compound & space group & system & method & remark & result \\
\hline
PdTiZr & P4/mmm & - & DFT (PBEsol) & - & near-Fermi-level density of states (DOS, window half-width ≈ 0.4 eV) 0.787 states/eV per atom \\
Pd2AuTe6 & P-31m & neutral Te vacancy, 27-atom cell & hybrid DFT (HSE06) & doubtful: the cells may differ in a second way, such as a distortion that only some of them made, so their differences needn't come from the stated change & near-Fermi-level density of states (DOS, window half-width ≈ 0.4 eV) 0.339 states/eV per atom \\
In₃NPSb & Cm & neutral antisite antimony on the phosphorus sublattice (Sb_P) (site 2 of 2), 36 atoms per supercell, pure elements as reference & hybrid DFT (HSE06) & doubtful: it includes the strain energy of another functional's geometry & defect formation enthalpy ΔH_f 0.9 eV \\
La₄N₂SSe₂ & C2/m & - & DFT (r2SCAN) & - & formation enthalpy -2.2 eV/atom \\
OsNaOCl₄ & C2/m & atomically thin sheet, layer count 1 & v2-sregTM & - & work function 7.0 eV \\
CuPt₃Ca₂ & R3̄m & cobalt substitutional on copper (Co_Cu), 1 in every 4 substituted & HISS & - & near-Fermi-level density of states (DOS, window half-width ≈ 0.4 eV) 0.371 states/eV per atom; spin polarization near E_F -1.08 %; total spin magnetic moment of the cell 2.25 μ_B; largest single-site spin moment (m_max) 2.031 μ_B \\
CuI2O6 & P21 & - & r2SCAN+rVV10 & - & largest single-site spin moment (m_max) 0.703 μ_B \\
Ti4C2SbP & P-6m2 & Sn substituting for Sb, 1 in 4 & hybrid DFT (HSE06) & doubtful: it includes the strain energy of another functional's geometry & substitutional energy -0.3 eV \\
Sn₃Ti₂SSe₉ & P1 & neutral antisite sulfur on the selenium sublattice (S_Se) (site 8 of 9), periodic cell with 30 atoms & MS-PBEl & - & near-Fermi-level density of states (DOS, window half-width ≈ 0.4 eV) 0.317 states/eV per atom \\
(110)-oriented ordered Mg₂.₅Zn₀.₅Cu₂ surface & P4/mmm & 8.8 Å slab & DFT (r2SCAN) & - & near-Fermi-level density of states (DOS, window half-width ≈ 0.2 eV) 0.313 states/eV per atom \\
PbBrI & R3̄m & neutral copper interstitial (Cuᵢ), 24 atoms per supercell, pure elements as reference & r2SCAN+rVV10 & - & defect formation enthalpy ΔH_f 2.2 eV \\
(101)-oriented GaAuSe₂ surface & I4̄2m & 10.3 Å slab & DFT (r2SCAN) & - & electron affinity 4.1 eV \\
Pd₄Pt₄Mg & I4/mmm & - & hybrid DFT (HSE06) & - & computed energy gap 0.0 eV \\
(100)-oriented PdSrSi₃ surface & I4mm & 10.7 Å slab & r2SCAN+SOC & - & work function 3.7 eV \\
Ti6N & P-31m & C substituting for N, 1 in 4 & DFT (LDA) & - & near-Fermi-level density of states (DOS, window half-width ≈ 0.4 eV) 1.028 states/eV per atom \\
Pt₅ScSb & P4/mmm & - & LDA (VWN) & doubtful: the average over energy may be far from the value at the Fermi level itself, and can even change the other way & near-Fermi-level density of states (DOS, window half-width ≈ 0.4 eV) 0.259 states/eV per atom \\
X1-lanthanum monosilicate & - & hafnium substitutional on lanthanum (Hf_La) (7-fold site), 1 in every 8 substituted & hybrid DFT (HSE06) & - & unit-cell parameter a 9.429 Å; b-axis length 7.281 Å; lattice constant c 6.975 Å; doped-site bond distance d_avg, averaged over the 7 nearest neighbours 2.269 Å; relative change in volume per atom -3.753 % \\
(110)-oriented Y₂MgF₈ surface & C2/m & 11.0 Å slab & r2SCAN+D3(BJ)+SOC & - & ionization potential 8.4 eV \\
Al₂Cu₃Ti & P6₃/mmc & neutral aluminum vacancy defect (v_Al), periodic cell with 48 atoms & DFT (r2SCAN) & - & near-Fermi-level density of states (DOS, window half-width ≈ 0.4 eV) 0.477 states/eV per atom \\
(001)-oriented AgCsCl₂ surface & Cmcm & 5.5 Å slab & hybrid DFT (HSE06) & - & ionization potential 6.4 eV \\
(100)-oriented GaAuMg₂Sr surface & I4mm & 6.6 Å slab & optB88-vdW & - & work function 3.5 eV \\
EuBrI & Pnma & - & HISS & - & computed maximum gap around the Fermi energy 3.574 eV; computed ε(lowest unoccupied) − ε(highest occupied) 3.574 eV; largest single-site spin moment (m_max) 6.966 μ_B \\
(101̄0)-oriented Co₂Ir₂Ru surface & P3̄m1 & 4.6 Å slab & DFT (PBEsol) & - & surface energy 3.2 J/m^2 \\
(112̄0)-oriented BiGa₄In surface & P6/mmm & 7.1 Å slab & hybrid DFT (HSE06) & - & work function 4.0 eV \\